Compound, Space group, Functional, Remark, Formation energy [eV/atom]
trigonal Hf₃SSe₂Te₃, P3m1, MS-B86bl, doubtful: it includes the strain energy of another functional's geometry, -1.1